First-principles data

HSE06 run on monoclinic ordered Pb4SnSe3Te0.5S1.5 (space group Pm, monoclinic) (remark: doubtful: it includes the strain energy of another functional's geometry) finished: formation energy referenced to the R3m phases of Pb4SnSe3Te2 and Pb4SnSe3S2 = 8.755 meV atom⁻¹